## reaction Ru(C6H6)(chd)* → Ru(cyclo[CCHCHCHCHCH])(chd)* + H* on Ru(0001) precovered with 10.1 H per nm², 1.59 nm² cell, chd: 1,3-cyclohexadiene
harmonic transition-state theory on optB88-vdW//rev-vdW-DF2 results
remark: the same calculation in rev-vdW-DF2 missed its lab check on clean surfaces' barriers; the search may have missed a lower arrangement of the layer; any barrier to entering the layer is left out; may be too fast, as any rise to the separated fragments isn't counted
decadic logarithm of the reactive sticking coefficient at 300 °C in the absence of blocking by the layer: 0.0

## reaction Rh(acac)3* → Rh(CH3C(O)CHC(CH2)O)(acac)2* + H* on Rh(111) precovered with 5.7 CO per nm², 1.57 nm² cell, acac: acetylacetonate
harmonic transition-state theory on r²SCAN+rVV10//rev-vdW-DF2 results
remark: the same calculation in rev-vdW-DF2 missed its lab check on clean surfaces' barriers; any barrier to entering the layer is left out; the slab's lower magnetic state isn't used; may be too fast, as any rise to the separated fragments isn't counted
decadic logarithm of the reactive sticking coefficient at 300 °C in the absence of blocking by the layer: 0.0

## MoCl5(a) → MoCl4(a) + Cl(a) on the Mo(110) surface with a preadsorbed hydrogen density of 10.7 atoms/nm², supercell area of 1.12 nm²
harmonic transition-state theory on optB88-vdW//rev-vdW-DF2 results
remark: the same calculation in rev-vdW-DF2 missed its lab check on clean surfaces' barriers; the saddle has no imaginary mode on a rigid slab; the layer rearranges into a higher form than its reference, and a lower one may exist; may be too fast, as any rise to the separated fragments isn't counted
decadic logarithm of the reactive sticking coefficient at 300 °C in the absence of blocking by the layer: 0.0

## the reaction Al(acac)I2* → Al(acac)I* + I* on Al-terminated θ-CuAl2(001), acac: acetylacetonate
harmonic transition-state theory on rev-vdW-DF2 results
remark: this method missed its lab check on barriers
log10 of the probability of reaction per surface impingement from the gas at 300 °C: 0.0

## reaction Ir(acac)3* → Ir(CH3C(O)CC(CH3)O)(acac)2* + H* on Ir(111) precovered with 1.2 acac per nm², 1.61 nm² cell, acac: acetylacetonate
harmonic transition-state theory on rev-vdW-DF2 results
remark: this method missed its lab check on clean surfaces' barriers; any barrier to entering the layer is left out; may be too fast, as any rise to the separated fragments isn't counted
decadic logarithm of the reactive sticking coefficient at 300 °C in the absence of blocking by the layer: 0.0

## SiH4* dissociation to SiH3* and H* on the Co/Si-terminated CoSi(100) surface at a preadsorbed Co coverage of 20.5 nm⁻², supercell area of 1.17 nm²
harmonic transition-state theory on rev-vdW-DF2 results
remark: this method missed its lab check on clean surfaces' barriers; the barrier may be too low, as DFT didn't follow the whole path
log10 of the probability of reaction per surface impingement from the gas at 300 °C: 0.0